sarcopside Fe₃P₂O₈; r2SCAN+U; CBM effective mass 40.00 mₑ
BaK₂SbF in P4/mmm, #123; r2SCAN+rVV10; CBM effective mass 0.26 mₑ
MnOHBr in P6₃mc, #186; r2SCAN+U+rVV10; CBM effective mass 0.36 mₑ
NpTl₂Br₂Cl₄ in C2/m, #12; r2SCAN+rVV10; CBM effective mass 16.00 mₑ
AgCuPtF6 in P42nm; r²SCAN; CBM effective mass 1.50 mₑ
K3AgZr2Se6 in C2/m; r2SCAN+rVV10; CBM effective mass 1.20 mₑ
HfCoAs in F-43m; r²SCAN; CBM effective mass 1.20 mₑ
TlFr₅F₆ in C2/m, #12; r²SCAN; CBM effective mass 2.00 mₑ
CrFeTl₂F₆ in I4/mmm, #139; r2SCAN+U; CBM effective mass 0.48 mₑ
beta-As₂Te₃ in R-3m, #166; r2SCAN+rVV10; CBM effective mass 0.08 mₑ; vs measured: As2Te3 (C2/m): electron mass = 0.36 m_e (300 K)
ordered Tl₂Ge₀.₅Si₀.₅Se₃ in P1, #1; r2SCAN+rVV10; CBM effective mass 0.56 mₑ
ordered Sr₁.₅Ca₀.₅MnO₄ in P4mm, #99; r2SCAN+U; CBM effective mass 0.43 mₑ
Au₂AmS₄O₁₆ in C2/m, #12; r²SCAN; CBM effective mass 14.00 mₑ
MnK₂Br₂F₂ in I4/mmm, #139; r2SCAN+U; CBM effective mass 0.45 mₑ
MnGa2I2Br6 in C2/m; r2SCAN+U+rVV10; CBM effective mass 0.67 mₑ
SnGaF₅ in C2/c, #15; r²SCAN; CBM effective mass 1.00 mₑ
AgCe₃S₆ in Cmc2₁, #36; r²SCAN; CBM effective mass 34.00 mₑ
RbCuFeP₂O₈ in P2₁/c, #14; r2SCAN+U; CBM effective mass 41.00 mₑ
Y₂PrTl₃Te₆ in C2/m, #12; r2SCAN+rVV10; CBM effective mass 0.62 mₑ
Pu₃Ba₄NaO₁₂ in C2/m, #12; r²SCAN; CBM effective mass 26.00 mₑ
Be₂BaAs₂ in I4/mmm, #139; r²SCAN; CBM effective mass 0.49 mₑ
BiZnSr₂P in P2₁/m, #11; r2SCAN+rVV10; CBM effective mass 0.64 mₑ
ScCuOTe in P4/nmm, #129; r²SCAN; CBM effective mass 1.50 mₑ
EuK₄Ge₂Se₆ in C2, #5; r2SCAN+rVV10; CBM effective mass 0.88 mₑ